Computed values

1. Na2La2Se3S (Cm): PBEsol volume 27.0 Å³ per atom
2. Ca₄Zr₃PbO₁₂ (Im-3m): WC formation energy -2.80 eV per atom
3. PbZn₃S₄ (P-43m): r2SCAN+rVV10+SOC volume 22.7 Å³ per atom
4. SiSe₂ (P-3m1): HSE12s calculated band gap 1.08 eV; vs measured: SiSe2 (phase not stated): band gap 2.4 eV
5. Zr2TaIr (P42/mmc): PET-MAD-S 1.6 (machine-learned potential) volume 18.7 Å³ per atom
6. NbRh (P4/mmm): SevenNet-l3i5 (machine-learned potential) (remark: without LO-TO splitting) highest zone-center phonon 163 cm⁻¹
7. Y4CNS2 (P2/m): LAK volume 18.8 Å³ per atom
8. Ir2ZnGe (Fm-3m): r2SCAN (remark: doubtful) phonon-limited resistivity at 300 K 16.6 μΩ cm
9. TaVN₂ (Pmn2₁): HSE12s+SOC calculated band gap 0.00 eV
10. MgSc₂SiO₆ (R3): SevenNet-0 (machine-learned potential) lowest optical phonon at the zone centre (negative if imaginary) 207.4 cm⁻¹
11. HgMgSe2 (Pmc21), +1.2% biaxial strain in the (001) plane: r2SCAN calculated smallest direct gap 1.133 eV
12. YScIn2N4 (R-3m): HSE06 calculated band gap 3.11 eV
13. CsCuSe (Cmcm): optPBE-vdW transverse speed of sound in a polycrystal 1.178 km/s, elastic Debye temperature 117.7 K
14. CaAuAs (Amm2): TM density of states within about 0.4 eV of the Fermi level 0.263 states/eV per atom
15. Cd2Si2PSb2As (C2): HISS+SOC volume 25.8 Å³ per atom
16. Sc₃MoRu₄ (P4/mmm): SevenNet-0 (machine-learned potential) (remark: without LO-TO splitting) highest zone-center phonon 290 cm⁻¹
17. LiLu₂O₃H (Immm): mBEEF (remark: doubtful: it includes the strain energy of another functional's geometry) formation energy -2.73 eV per atom
18. BaSrAuP (F-43m): PBEsol (remark: doubtful) static dielectric constant 39.8
19. MnGaGe (P4/nmm), -1.2% biaxial strain in the (100) plane: r2SCAN+rVV10 volume 15.2 Å³ per atom
20. NaMgBN₂ (I-4m2), -2.25% uniaxial strain along [001]: PBEsol calculated smallest direct gap 2.793 eV
21. NbTeS (P2/m): vdW-DF3-opt1 volume 22.5 Å³ per atom
22. Ba₂SrS₃ (Immm): r2SCAN static dielectric constant 12.7
23. Ag6AsPS8 (Pm): DD-PBE0 calculated smallest direct gap 1.778 eV
24. HfRhNiCu (Pmmm), -1.6% biaxial strain in the (001) plane: HSE06 calculated band gap 0.00 eV
25. KRbI₂O₆ (Pm): LDA hole mass (harmonic mean over directions) 0.719 m_e, highest zone-centre vibration of the computed cell 696.8 cm⁻¹
26. Ag₂CdPbTe₄ (I-42m): TM density of states within about 0.2 eV of the Fermi level 0.230 states/eV per atom
27. Mg4InGaSb2N8 (Pm): r2SCAN (remark: doubtful: two programs disagree under PBEsol) formation energy -0.49 eV per atom
28. Co₃Ge (I4/mmm): r2SCAN (remark: without LO-TO splitting) highest zone-center phonon 286 cm⁻¹
29. hexagonal antiperovskite Ba₃NSb (P6₃/mmc): HISS calculated band gap 1.75 eV
30. Ba₂Zn₂SiPb (Amm2): SG4 volume 28.9 Å³ per atom
31. Sr2ScNbO6 (C2/m): PBEsol elastic Debye temperature 507.7 K
32. Mg₂HgZnS₄ (R3m): PET-MAD-S 1.6+D3(BJ) (machine-learned potential) shear modulus (Hill average) 19.20 GPa, Young's modulus (Hill average) 52.25 GPa, elastic constant C11 92.17 GPa, elastic constant C12 47.17 GPa, elastic constant C13 44.58 GPa, elastic constant C33 108.0 GPa